{"formula": "Li2AgGe", "sg": "R-3m", "case": "at 3 GPa", "xc": "r2SCAN", "N(E) within ~0.4 eV of EF [states/eV per atom]": 0.158}